{"compound": "an extra K atom in hydrogenated amorphous silicon carbide (SiC:H) with 42% H", "system": "charge +1, Fermi level at mid-gap, mean over cells' lowest sites", "method": "DFT (r2SCAN)", "remark": "not checked against measurements; the glass is a bond-switching model; the glass settled further in some cells", "solution energy relative to bulk K [eV]": -0.44, "solution energy with a gas-phase K atom as reference [eV]": -1.28}
{"compound": "amorphous Si40C44H60 (SiC:H, [H] = 42 at.%)", "system": "one CH4 molecule, at one cell's lowest site, centred 2.69 Å from the nearest atom of the undisturbed glass, closest contact H to H 2.19 Å", "method": "r2SCAN+rVV10", "remark": "not checked against measurements; the glass is a bond-switching model", "dissolution energy (referenced to the free gas, negative if favorable) [eV]": -0.37, "ZPE term in the dissolution energy [eV]": 0.04}
{"compound": "cubic TiC (titanium monocarbide)", "space_group": "Fm-3m", "system": "Mg_Ti defect, rich limits set by the pure elements or spontaneous vacancies, ignoring other compounds", "method": "PBEsol on r2SCAN geometries", "remark": "not checked against measurements", "Mg impurity formation energy in the Ti-rich limit, referenced to bulk Mg [eV]": 3.65, "Mg impurity formation energy in the C-rich limit, referenced to bulk Mg [eV]": 2.98}
{"compound": "cubic RuAl (ruthenium aluminide)", "space_group": "Pm-3m", "system": "Fe_Al defect, rich limits set by the pure elements or spontaneous vacancies, ignoring other compounds", "method": "optB86b-vdW on r2SCAN geometries", "remark": "not checked against measurements", "Fe impurity formation energy in the Ru-rich limit, referenced to bulk Fe [eV]": 0.08, "Fe impurity formation energy in the Al-rich limit, referenced to bulk Fe [eV]": 1.34}
{"compound": "amorphous hydrogenated carbon (a-C:H) containing 36 at.% hydrogen (C96H54 model)", "system": "one Xe atom, at one cell's lowest site, centred 2.36 Å from the nearest atom of the undisturbed glass, closest contact Xe to H 2.67 Å", "method": "r2SCAN+rVV10", "remark": "not checked against measurements; the glass is a bond-switching model", "dissolution energy (referenced to the free gas, negative if favorable) [eV]": 0.51, "ZPE term in the dissolution energy [eV]": 0.02}
{"compound": "single interstitial Cu atom in a-Ti42Si8N50", "system": "relaxed from the largest voids, mean over sites", "method": "DFT (r2SCAN)", "remark": "not checked against measurements; a learned potential made the glass", "solution energy relative to bulk Cu [eV]": 0.69}
{"compound": "cubic Cu (copper)", "space_group": "Fm-3m", "system": "P_i defect, most stable site, P taken from PH3 with release of H2", "method": "PBEsol on rescaled r2SCAN geometries", "remark": "not checked against measurements", "solution energy E_sol excluding zero-point energy [eV]": 2.32, "energy of dissolution (r2SCAN ZPVE included) [eV]": 2.16}
{"compound": "an extra Al atom in amorphous silicon oxycarbide with 9% C and no H", "system": "charge +1, Fermi level at mid-gap, mean over cells' lowest sites", "method": "DFT (r2SCAN)", "remark": "not checked against measurements; the glass is a bond-switching model; the glass settled further in some cells", "solution energy relative to bulk Al [eV]": 0.53, "solution energy with a gas-phase Al atom as reference [eV]": -3.06}
{"compound": "tetragonal TiAl3 (titanium trialuminide)", "space_group": "I4/mmm", "system": "Cu_Al defect, the lowest of the inequivalent sites, rich limits set by the pure elements or spontaneous vacancies, ignoring other compounds", "method": "PBEsol on r2SCAN geometries", "remark": "not checked against measurements", "Cu impurity formation energy in the Ti-rich limit, referenced to bulk Cu [eV]": 0.17, "Cu impurity formation energy in the Al-rich limit, referenced to bulk Cu [eV]": 0.71}
{"compound": "single interstitial Rh atom in a-Ta2N", "system": "relaxed from the largest voids, mean over sites", "method": "RPBE on r2SCAN geometries", "remark": "not checked against measurements; a learned potential made the glass", "solution energy relative to bulk Rh [eV]": -0.69}
{"compound": "single interstitial Be atom in a-Ta36Si14N50", "system": "relaxed from the largest voids, mean over sites", "method": "PBEsol on r2SCAN geometries", "remark": "not checked against measurements; a learned potential made the glass; the glass settled further at some sites", "solution energy relative to bulk Be [eV]": -0.66}
{"compound": "densified amorphous SiO2", "system": "one Ne atom, at one cell's lowest site, centred 3.02 Å from the nearest atom of the undisturbed glass, closest contacts Ne to O 3.03 Å and Ne to O 3.03 Å", "method": "r2SCAN+rVV10", "remark": "not checked against measurements; the glass is a bond-switching model", "dissolution energy (referenced to the free gas, negative if favorable) [eV]": -0.17, "ZPE term in the dissolution energy [eV]": 0.01}
{"compound": "hexagonal MoP (molybdenum phosphide)", "space_group": "P-6m2", "system": "Ru_Mo defect", "method": "DFT (r2SCAN)", "remark": "not checked against measurements", "defect formation energy of dissolved Ru, chemical potentials fixed by bulk Ru and bulk Mo [eV]": 0.84}
{"compound": "single interstitial Ru atom in a-Zr2Al2O7", "system": "charge +2, Fermi level at mid-gap, mean over cells' lowest sites", "method": "DFT (r2SCAN)", "remark": "not checked against measurements; a learned potential made the glass; the glass settled further in some cells", "solution energy relative to bulk Ru [eV]": 2.57, "solution energy with a gas-phase Ru atom as reference [eV]": -3.71}
{"compound": "single interstitial Cu atom in a-Zr2Al2O7", "system": "charge -1, Fermi level at mid-gap, mean over cells' lowest sites", "method": "PBEsol on r2SCAN geometries", "remark": "not checked against measurements; a learned potential made the glass; charge or spin leaves the guest in some cells; the glass settled further in some cells", "solution energy relative to bulk Cu [eV]": 3.28, "solution energy with a gas-phase Cu atom as reference [eV]": -0.80}
{"compound": "single interstitial Ru atom in a-TiO2", "system": "charge +4, Fermi level at mid-gap, mean over cells' lowest sites", "method": "r2SCAN+rVV10 on r2SCAN geometries", "remark": "not checked against measurements; a learned potential made the glass", "solution energy relative to bulk Ru [eV]": -0.73, "solution energy with a gas-phase Ru atom as reference [eV]": -7.40}
{"compound": "NbN", "space_group": "P-6m2", "system": "Ru on N's site", "method": "PBEsol on r2SCAN geometries", "remark": "not checked against measurements; may not be converged with the cell's size", "dissolution energy of Ru with bulk Ru and N2 as reference states [eV]": 10.10}
{"compound": "Nb4N3", "space_group": "I4/mmm", "system": "interstitial Al", "method": "optB86b-vdW on r2SCAN geometries", "remark": "not checked against measurements", "solution energy of Al relative to bulk Al [eV]": 4.66}
{"compound": "amorphous TiO2", "system": "one H2O molecule, at one cell's lowest site, centred 1.9 Å from the nearest atom of the undisturbed glass, closest contact H to O 1.45 Å", "method": "rev-vdW-DF2 on r2SCAN+rVV10 geometries", "remark": "not checked against measurements; a learned potential made the glass; for the intact gas, which may also react with the glass", "dissolution energy (referenced to the free gas, negative if favorable) [eV]": -0.52}
{"compound": "Ti2AlC", "space_group": "P63/mmc", "system": "Co on Al's site", "method": "optB86b-vdW on r2SCAN geometries", "remark": "not checked against measurements", "defect formation energy of dissolved Co, chemical potentials fixed by bulk Co and bulk Al [eV]": 2.00}
{"compound": "single interstitial Zr atom in a-Ti37Al27C36", "system": "relaxed from the largest voids, mean over sites", "method": "RPBE on r2SCAN geometries", "remark": "not checked against measurements; a learned potential made the glass; the glass settled further at some sites", "solution energy relative to bulk Zr [eV]": -0.74}
{"compound": "additional lanthanum atom in an a-C:H matrix with 36 atomic percent hydrogen", "system": "charge 0, mean over cells' lowest sites", "method": "PBEsol on r2SCAN geometries", "remark": "not checked against measurements; the glass is a bond-switching model; the glass settled further in some cells", "solution energy relative to bulk La [eV]": 0.40, "solution energy with a gas-phase La atom as reference [eV]": -4.34}
{"compound": "cubic TiN (titanium mononitride)", "space_group": "Fm-3m", "system": "Fe_N defect, rich limits set by the pure elements or spontaneous vacancies, ignoring other compounds", "method": "DFT (r2SCAN)", "remark": "not checked against measurements", "Fe impurity formation energy in the Ti-rich limit, referenced to bulk Fe [eV]": 4.27, "Fe impurity formation energy in the N-rich limit, referenced to bulk Fe [eV]": 6.49}
{"compound": "hydrogenated amorphous silicon carbon nitride (SiCN:H) with 39 at.% H (model composition Si36N22C28H54)", "system": "one CH4 molecule, at one cell's lowest site, centred 2.17 Å from the nearest atom of the undisturbed glass, closest contact H to H 2.11 Å", "method": "PBE0-D3(BJ) on r2SCAN+rVV10 geometries", "remark": "not checked against measurements; the glass is a bond-switching model", "dissolution energy (referenced to the free gas, negative if favorable) [eV]": -0.23}